Within r2SCAN, V6RhIr [Pm-3] (remark: metallic, and in good metals electrons carry most of the heat) is found to have a Pugh's ratio B/G of 1.96, a longitudinal wave velocity of 6.66 km/s, a transverse sound velocity of 3.67 km/s, a mean sound velocity vm of 4.09 km/s, a Debye temperature of 512 K and a κph,min of 1.4 W/(m K).